Computed values

r2SCAN+rVV10 run on orthorhombic BaAu₂P₄(001)/trigonal La₂O₃(0001), coincidence cell 2 finished: shortest interfacial contact distance = 1.65 Å
r2SCAN+rVV10 run on fcc Pd(111)/monoclinic Bi₂O₃(010), coincidence cell 3 finished: shortest interfacial contact distance = 2.09 Å, interface dipole barrier = 1.48 eV
r2SCAN+rVV10 run on orthorhombic TiSi(001)/tetragonal Sr₃SiO₅(101) finished: shortest interfacial contact distance = 1.73 Å, interface dipole barrier = 2.10 eV
r2SCAN+rVV10 run on cubic TiPtGe(110)/cubic Ge(100), coincidence cell 2 finished: shortest interfacial contact distance = 2.41 Å, interface dipole barrier = -0.492 eV